self-standing CeO2(111) film of 5 cationic layers derived from the bulk Fm-3m fluorite structure, surface loading of 3 HCl for every 51 Å² of each face by r2SCAN+rVV10 (remark: not checked against measurements) → average bond distance of surface chlorine coordinated by 1 cation 2.66 Å, mean Bader charge on surface chlorine atoms coordinated to 1 cation -0.63 e, avg. bond length of surface Cl (CN = 2) 2.97 Å, average net atomic charge (Bader) of surface chlorine with 2 cation neighbors -0.65 e, avg. bond length of surface Cl (CN = 3) 2.90 Å, average net atomic charge (Bader) of surface chlorine with 3 cation neighbors -0.65 e
slab model of the monoclinic Hf0.5Zr0.5O2 (110) surface (P21/c, free-standing, 8 cation layers), hafnium and zirconium occupying alternate planes, 1 HCl added to each face of the 38 Å² cell by r2SCAN+rVV10 (remark: not checked against measurements; sensitive to the arrangement of H) → mean bond length of Cl bound to 1 cation (at the face with the higher vacuum level) 2.46 Å, mean Bader charge of Cl bound to 1 cation (at the face with the higher vacuum level) -0.69 e, mean bond length of oxygen with 3 cation neighbours on the face of higher vacuum level E_vac 2.09 Å, average Bader charge of 3-fold cation-coordinated oxygen at the higher-vacuum-level surface -1.29 e, mean d(cation–OH) for OH bonded to 2 cations on the face with higher E_vac 2.13 Å, average partial charge (Bader) on OH attached to 2 cations on the face where the vacuum level is higher -0.68 e